amorphous In-Ga-Zn oxide (In:Ga:Zn = 1:1:2), Zn atom (bonded to 4 O; 2.52 Å from the defect) at interstitial H (charge -1; as H on metal; nearest metals Ga at 1.6 Å, Ga at 2.4 Å, In at 2.4 Å, Zn at 2.5 Å and Zn at 3.2 Å); DFT (r2SCAN) (remark: not checked against measurements; a learned potential made the glass; usually not the lowest form at this charge; without the cell's charged background, about 0.2 eV higher per unit of positive charge; with the core hole its sign may differ); initial-state ΔBE(Zn 1s) vs. the Zn mean in the defect-free film: -0.27 eV; change in the atom's initial-state Zn 1s binding energy on introducing the defect: -0.07 eV
unsupported (110) nanosheet comprising 8 cationic layers of orthorhombic Pca21-HfO$_2$, polar axis ∥ c, surface O-to-F exchange (2 F per O) at a coverage of 2 exchanged O per 36 Å² on each face; LDA on r2SCAN+rVV10 geometries (remark: not checked against measurements); surface energy σ (mean of both faces, relative to the crystal and free HF and H2O at 0 K): -0.38 J m-2; ΔE vs. bulk m-phase (P21/c) and free HF and H$_2$O at 0 K: -58.9 meV per cation; bulk energy difference ΔE, parent phase minus monoclinic (P21/c) phase: 48.6 meV per cation; reaction energy ΔE$_r$ of the pristine film with HF, releasing H$_2$O, per O replaced by 2 F (negative if favourable): -2.562 eV; absolute vacuum-level difference between the two surfaces: 0.01 eV
SiH$_3$CH$_3$ on Si-terminated HfSi(210) (b < c < a setting); RPBE//rev-vdW-DF2 (remark: the same calculation in rev-vdW-DF2 missed its lab check); binding energy to the surface (negative if bound): -0.49 eV; E$_{form}$ (ref. CH$_4$(g), SiH$_4$(g), H$_2$(g)): -0.16 eV
Al(CH$_3$)F$_2$ on Al/Ni-terminated NiAl(110); rev-vdW-DF2; zero-point energy change on adsorption (ΔZPE): 0.02 eV; q$_{Bader}$(ads): -0.35 e; ΔΦ upon adsorption (1 adsorbate per 0.94 nm²): -0.06 eV; highest adsorbate normal-mode frequency (harmonic approximation): 3015 cm^-1
hafnium chloride (HfCl$_4$) (P2/c, #13); rev-vdW-DF2 (remark: not checked against measurements; has imaginary modes); G$_f$ at 200 °C vs. solid Hf and Cl$_2$ gas at 1 bar (harmonic): -1.678 eV/atom; G$_f$ at 300 °C vs. solid Hf and Cl$_2$ gas at 1 bar (harmonic): -1.618 eV/atom; G$_f$ at 400 °C vs. solid Hf and Cl$_2$ gas at 1 bar (harmonic): -1.559 eV/atom
the gas-phase oxidative addition Ru(C6H6) + CH3CH2I → Ru(C2H5)(C6H6)I; ωB97M-V//ωB97X-D3(BJ) (ωB97X-V for some structures) (remark: this method missed its lab check on transition metals' reaction enthalpies); 298 K reaction enthalpy: -287.0 kJ/mol; Gibbs free energy of reaction at 100 °C and 1 bar: -217.7 kJ/mol; Gibbs free energy of reaction at 200 °C and 1 bar: -198.6 kJ/mol; Gibbs free energy of reaction at 300 °C and 1 bar: -179.6 kJ/mol; Gibbs free energy of reaction at 400 °C and 1 bar: -160.8 kJ/mol
amorphous InGaZnO$_4$, nearest metal to an H on metal at an O vacancy holding one H (charge +1); r2SCAN ΔSCF (remark: not checked against measurements; a learned potential made the glass; without the cell's charged background, about 0.2 eV higher per unit of positive charge; some sites aren't minima in HSE06; some sites include a lasting rearrangement of the glass); average In 3d chemical shift at 9 indium sites from the mean indium binding energy in the defect-free film: 0.19 eV; ΔE$_B$(In 3d) relative to the In average in the defect-free film (minimum of 9 In sites): -0.06 eV; maximum ΔE$_B$(In 3d) over 9 In-occupied sites, referenced to the mean for In in the defect-free film: 0.66 eV; mean core-level binding-energy shift ΔE$_B$ of In 3d (4 sites bonded to 4 O and 1 H, zero at the In average of the defect-free film): 0.36 eV; mean core-level binding-energy shift ΔE$_B$ of In 3d (4 sites bonded to 5 O and 1 H, zero at the In average of the defect-free film): 0.05 eV; average Zn 2p chemical shift at 17 zinc sites from the mean zinc binding energy in the defect-free film: 0.35 eV
bare C54-phase TiSi$_2$(001), (cyclopentadienyl)tris(dimethylamido)hafnium adsorbed, in-plane cell area 1.57 nm², pressure of the gas 10 Pa; transition-state theory on rev-vdW-DF2//r2SCAN+rVV10 (remark: not checked against measurements; the adsorbed molecule has a nearly broken bond; the slab has a lower form); log10(equilibrium coverage) of the molecularly adsorbed species at 250 °C, as a fraction of sites and with reactions neglected: 0.0
the aqueous cleavage of the Si-O bond of Si(OSi(OH)3)2F-OSi(OH)3 (a cluster model of SiO2) by water, 3 further explicit waters, in pure water, associative path; ωB97M-V/SMD//B3LYP-D4 (remark: this method missed its lab check); ΔG‡ of TS4 (Si–O bond scission) measured from the separated reactants at 25 °C: 48.8 kJ/mol; Gibbs energy ΔG of the post-reactive complex relative to the reactants at infinite separation (25 °C): 19.5 kJ/mol
OH/NH-terminated β-Si$_3$N$_4$(0001) (6.0 OH/nm², 6.0 NH/nm²), etch step (*N)2(*NH)Si(OH) + HF(g) → (*N)(*NH)SiF(OH) + *NH (HF breaking the Si-N back bond (to *N)), computational cell spanning 1.50 nm² in the surface plane; transition-state theory on HSE06-D3(BJ)//r2SCAN+rVV10 (remark: r2SCAN+rVV10 missed its lab check on barriers; the surface is metastable, as it has a lower form); log10 of the rate of passage through the TS in s⁻¹ per free site from the gas-phase reactant at 1 Torr and 25 °C: -12.6; log10 of the rate of passage through the TS in s⁻¹ per free site from the gas-phase reactant at 1 Torr and 250 °C: -6.3; log10 of the rate of passage through the TS in s⁻¹ per free site from the gas-phase reactant at 1 Torr and 600 °C: -2.8; log10 k (k in s⁻¹, reaction from the adsorbed state, 25 °C): -9.9; log10 k (k in s⁻¹, reaction from the adsorbed state, 250 °C): -0.5; log10 k (k in s⁻¹, reaction from the adsorbed state, 600 °C): 4.4
SiCl$_4$ + AlH$_3$ → SiHCl$_3$ + AlH$_2$Cl (gas-phase ligand exchange); ωB97X-D3(BJ); ΔS$_{TS}$ (298 K, 1 bar, singlet, step 2 of 2, vs. separated reactants): -137.2 J/(mol K); zero-point energy contribution to the transition-state enthalpy relative to the separated reactants (singlet pathway, step 2 of 2): 13.0 kJ/mol
Ge (Fd-3m, #227), interstitial copper at an intrinsic stacking fault on the (111) plane, q = +1, with respect to the lowest-energy site in the bulk; r2SCAN (VASP) (remark: not checked against measurements); E$_{site}$ at d = 0.0 Å from the fault center (next to 6 Ge): -0.149 eV; site energy at 1.6 Å from the fault center with 6 Ge neighbors (lower of 2 distinct values): -0.056 eV; site energy ΔE for 6-fold Ge coordination, 1.6 Å from the central plane of the planar defect (upper of 2 distinct values): 0.165 eV; E$_{site}$ at d = 3.3 Å from the fault center (next to 6 Ge): -0.062 eV; E$_{site}$ at d = 4.5 Å from the fault center (next to 4 Ge): 0.036 eV; E$_{site}$ at d = 4.9 Å from the fault center (next to 6 Ge): -0.025 eV
fluorine-passivated Si(111) surface with one F per outermost Si atom, Cl atom (in Cl3Hf; bonded to Hf; one of 3 alike) of reacted HfCl4 (split into Cl3FHf (with F from the slab, on F) and Cl (on Si)), adsorption density 0.87 nm⁻²; r2SCAN ΔSCF on r2SCAN+rVV10 geometries (remark: its lab check passed, but had no case like this; an idealized termination; other products may be lower); Cl 2p3/2 XPS binding energy referred to the vacuum level of the surface before adsorption and calibrated to a single measured peak: 205.14 eV
CN on Co/Si-terminated CoSi$_2$(110); rev-vdW-DF2 (remark: this method missed its lab check); E$_{form}$ (ref. CH$_4$(g), NH$_3$(g), H$_2$(g)): 2.38 eV
reaction SF$_4$Br(g) + e⁻ → SF$_4$⁺(g) + Br(g) + 2e⁻; ωB97M-V//ωB97X-D3(BJ) (remark: not checked against measurements; a species has a lower, rearranged form; the neutral has a lower form); reaction threshold energy from thermochemistry at 0 K: 10.86 eV
ZnO, layered hexagonal structure, planar layers (constrained), in-plane cell vectors of the wurtzite phase's (0001) plane scaled by +1% biaxial strain; DFT (r2SCAN) (remark: not checked against measurements); energy above the wurtzite film: 199.0 meV per formula unit
freestanding (-111)-oriented monoclinic ZrO$_2$ (P21/c) thin film with a thickness of 6 cation layers, bare, defects per 44 Å²: 1 Sr on Zr and 1 V_O, dopant position: middle layers; PBEsol on r2SCAN+rVV10 geometries (remark: not checked against measurements); E$_{sol}$ (from rock-salt SrO, releasing m-ZrO$_2$): 1.410 eV per Sr; size of the change in the vacuum-level discontinuity caused by doping: 0.02 eV
[Ta(CHO$_2$)(OH)$_4$(H$_2$O)] species in an aqueous medium, distorted octahedral, singlet, ligand bound by 1 carboxyl O; ligand, in any protonation state: formate; B3LYP-D4/C-PCM with no outer waters; highest harmonic frequency: 3830 cm^-1
reaction GeCl(NH$_2$)$_2$(g) + e⁻ → GeCl(NH$_2$)⁻(g) + NH$_2$(g); B2GP-PLYP-D3(BJ)//ωB97X-D3(BJ) (remark: not checked against measurements); reaction threshold energy from thermochemistry at 0 K: 0.94 eV
threefold-coordinated N with a dangling bond (bonded to two Si and one Ga) near Si$_3$N$_4$/Al$_{0.25}$Ga$_{0.75}$N interfaces on polar Al$_{0.25}$Ga$_{0.75}$N faces, 1.1 Å into the amorphous Si3N4 from interface 1, the metal face, (0001), of Al0.25Ga0.75N against Si3N4, total charge 0, reaction: N• + H2 → N-H + H; DFT (r2SCAN) (remark: one path at one site in one model; the released atom ends up bonded, not free; not checked against measurements); formation energy of the initial state from the neutral dangling bond and gas-phase H$_2$: 1.83 eV; ΔE$_{FS}$ vs. DB⁰ + H$_2$(g): 0.13 eV; reaction energy from isolated reactants to isolated products: 0.64 eV
gaseous difluoromethane (CH2F2), F atom (bonded to C; one of 2 alike), isolated molecule; r2SCAN+rVV10; F-C bond distance: 1.36 Å
In-Ga-Zn oxide (amorphous, 4:1:1 metal atomic ratio), O atom (bonded to 3 In and 1 Ga at 1.87 to 2.28 Å), sample 2, generated by quenching, no defect introduced; LAK on r2SCAN geometries (remark: such values missed their lab check; a learned potential made the glass); ¹⁷O quadrupolar coupling constant C_Q: 3.24 MHz
clean TiN (100) facet, reaction Ru(C6H6)(chd) → Ru(chd)* + C6H6* (Ru(C6H6)(chd) = (benzene)(1,3-cyclohexadiene)ruthenium) at a full inhibitor layer of aniline (bound by aniline → C6H6N* + ½ H2; 4.5 per nm²), in-plane cell area 1.78 nm², pressure of the gas 10 Pa; transition-state theory on r2SCAN+rVV10 (remark: not checked against measurements; a structure isn't fully relaxed; from a constrained structure, not a true saddle; the final products' energy is unknown; with estimated vibrations); log₁₀ of the net reaction rate per surface site (s⁻¹) at 150 °C, side reactions ignored: -73.3; log₁₀ of the net reaction rate per surface site (s⁻¹) at 250 °C, side reactions ignored: -59.5; log₁₀ of the net reaction rate per surface site (s⁻¹) at 350 °C, side reactions ignored: -50.1
organosilicate glass (SiCOH) with two methyl groups to three Si (modelled as Si27C18O45H54), one N2 molecule, at one cell's lowest site, centred 2.82 Å from the nearest atom of the undisturbed glass, closest contact N to H 2.68 Å, at rest; r2SCAN+rVV10 (remark: the glass is a bond-switching model); highest harmonic frequency of the guest (host atoms fixed): 2490 cm^-1; 2nd highest harmonic eigenfrequency of the guest with the glass immobilised: 110 cm^-1; ω$_{harm}$ of the guest (3rd highest mode, fixed host): 90 cm^-1; 4th highest harmonic frequency of the guest (host atoms fixed): 80 cm^-1; 5th highest harmonic frequency of the guest (host atoms fixed): 80 cm^-1; 6th highest harmonic frequency of the guest (host atoms fixed): 50 cm^-1
bare rutile-phase SnO$_2$(110) slab, reaction Sn* + 2 BCl3(g) → [2 B in Sn's place, with 2 Cl adsorbed]* + SnCl4(g) at a top Sn atom (originally bonded to 5 O), simulation cell with a 1.29 nm² cross-section parallel to the surface; HSE06-D3(BJ)//r2SCAN+rVV10 (remark: not checked against measurements; sensitive to the slab's thickness); ΔE$_{conv}$: -4.08 eV
gas-phase reaction HfCpCl3 + Si(CH3)(OSiH3)3 → Hf(CH3)Cl3 + Si(OSiH3)3(cyclo[CHCHCHCHCH]), second reactant: a molecular model of a methyl; surface modeled: a low-k organosilicate; transition-state theory with Eckart tunneling on ωB97M-V//ωB97X-D3(BJ) (remark: not checked against measurements; another of the model's groups binds in the highest saddle, which may lie too low; part of the path wasn't followed, so the barrier may be higher); log₁₀[k$_∞$(100 °C)/(cm³ molec⁻¹ s⁻¹)]: -50.3; log₁₀[k$_∞$(200 °C)/(cm³ molec⁻¹ s⁻¹)]: -43.4; log₁₀[k$_∞$(300 °C)/(cm³ molec⁻¹ s⁻¹)]: -38.9; log₁₀[k$_∞$(400 °C)/(cm³ molec⁻¹ s⁻¹)]: -35.7
amorphous In-Ga mixed oxide with a molar In-to-Ga ratio of 1:5, Ga atom (neighbours O at 1.88, 1.90, 1.97, 1.98 and 2.04 Å; nearest metal Ga at 2.89 Å; 2.86 Å from the defect) at interstitial H (charge 0; as H on metal; nearest metals Ga at 2.2 Å, Ga at 2.9 Å, In at 3.1 Å, Ga at 3.3 Å and Ga at 3.3 Å); DFT (r2SCAN) (remark: a learned potential made the glass; the structure isn't a minimum in HSE06; this form is never the stable one in HSE06); N$_s$↑ − N$_s$↓ in the atom's PAW sphere: -0.001 electrons; p component of the local spin magnetization in the PAW sphere: -0.001 electrons; n$_d$↑ − n$_d$↓ in the atom's PAW sphere: 0.000 electrons
Si-O scission by HF with H$_3$O⁺ (aqueous, HSQ cluster model SiH(OSiH$_3$)$_2$-OSiH$_3$), 3 additional explicit water molecules, 1 M preassociated etchant, associative pathway; PBE0-D3(BJ)/SMD//B3LYP-D4 (remark: this method missed its lab check; in ωB97M-V/SMD it lies below a neighboring minimum, so is no barrier from that side); ΔG‡(TS2) with respect to the separated reactants for Si–O bond scission at 25 °C: 57.9 kJ/mol
4H-SiC (P63mc), vacancy of C, on the quasi-cubic site of C, net spin 1 μB at charge +1 and 0 μB at charge 0, in a metastable form at charge 0; HISS + one-dimensional multiphonon theory with HSE06 coupling (remark: a lower electronic state was found; from an extrapolated curve; other routes probably dominate; such values missed their lab check badly, and real capture can be far faster); direct multiphonon electron capture cross-section at 300 K, charge state +1: 2.5e-18 cm²
tetragonal TiBaO$_3$ (P4mm, #99), Ru in an interstitial position; DD-RSH-CAM (remark: the perfect host is probably unstable at 0 K; a further charge may be stable; a lower state may be missing; this method missed its lab check); maximum stable charge state: 4 e; lowest stable net charge: 0.00 e
wurtzite AlN (P63mc), As on N's site, charge +1, 1 unpaired electron, no free-carrier scattering, 1e20 defects/cm³, averaged over directions; r2SCAN + T-matrix and Boltzmann transport (remark: this method missed its lab check on dopants that give free carriers; the defect's scattering is probably a little low; leaves out scattering by the defect's spin or reorientation); loss of lattice thermal conductivity (LTC) at 300 K: 71 %; increase in inverse thermal conductivity at 300 K: 7.1 m K/kW
(Ga, Nb)-codoped t-ZrO$_2$ (P42/nmc) with dopants on 3.12% and 3.12% of cation sites, respectively, 0 GPa, Zr$_{30}$GaNbO$_{64}$ quasirandom supercell, single configuration; DFT (LDA) (remark: not checked against measurements); calculated band gap (counting any defect levels): 3.28 eV